Au5Ag (P2/m), ε_biax = +2.4% in the (001) plane
functional: PBEsol
density of states within about 0.2 eV of the Fermi level: 0.261 states/eV per atom
mean in-plane stress, positive in tension: 5.156 GPa